DFT results

| crystal | case | theory | remark | result |
|---|---|---|---|---|
| atomic O adsorbed on α-cristobalite SiO2(101) with 4.9 NH2 per nm² | adsorbate density 0.61 nm^-2 | r2SCAN+rVV10 | not checked against measurements; the surface is metastable, as it has a lower form; at best metastable, as a reacted form is lower in r2SCAN+rVV10 | adsorbate binding energy E_b (more negative = stronger binding) -2.05 eV; energy of adsorption from half an isolated O2 molecule 0.79 eV |
| H2O adsorbed on H-terminated Si(100)-(2×1) with one H per dimer atom | molecular adsorbate, areal density 0.85 nm⁻² | RPBE-D3//r2SCAN+rVV10 | not checked against measurements | adsorbate binding energy E_b (more negative = stronger binding) -0.18 eV |
| cyclo[CH(CH3)CH2CH2CH2CH2] adsorbed on Si-terminated ZrSi2(021) (axes c < a < b) | - | RPBE//rev-vdW-DF2 | the same calculation in rev-vdW-DF2 missed its lab check | adsorption energy ΔE_ads (exothermic negative) 0.28 eV; formation energy with CH4(g) and H2(g) as reference states 5.13 eV |
| HF adsorbed on bare Ru(0001) | coverage 0.99 per nm², intact | rev-vdW-DF2 | the same calculation in r2SCAN+rVV10 missed its lab check | adsorbate binding energy E_b (more negative = stronger binding) -0.21 eV |
| H2 precursor or reactant on an unpassivated monoclinic HfO2(-111) surface | molecular adsorbate, areal density 0.76 nm⁻² | RPBE-D3//r2SCAN+rVV10 | - | adsorbate binding energy E_b (more negative = stronger binding) -0.12 eV |
| CpH adsorbed on bare Rh(111) | coverage 1.01 per nm², intact | r2SCAN+rVV10 | this method missed its lab check | adsorbate binding energy E_b (more negative = stronger binding) -2.63 eV |
| AlHMe2 adsorbed on bare Cu(111) | molecular adsorbate, areal density 1.14 nm⁻² | rev-vdW-DF2 | the same calculation in r2SCAN+rVV10 missed its lab check; counts from the monomer, though the vapour can be largely dimers | adsorbate binding energy E_b (more negative = stronger binding) -1.41 eV |
| HCOOH adsorbed on the Ir (211) facet | - | optB88-vdW//rev-vdW-DF2 | the same calculation in rev-vdW-DF2 missed its lab check | adsorption energy ΔE_ads (exothermic negative) -1.12 eV; formation energy referenced to gas-phase H2O, CH4 and H2 0.78 eV |